| crystal | system | method | remark | ¹⁷O quadrupole coupling C_Q (eQV_zz/h) [MHz] |
|---|---|---|---|---|
| amorphous InGaZnO4 (cooled at 270 K/ps) | O atom (bonded to 2 In and 1 Ga; 2.19 Å from the defect) at an O vacancy (charge 0; the missing O was bonded to 1 In and 2 Ga; nearest metals Ga at 1.7 Å, In at 2.0 Å, Ga at 2.1 Å, Ga at 3.0 Å and Zn at 3.3 Å) | LAK on r2SCAN geometries | such values missed their lab check; a learned potential made the glass | 3.82 |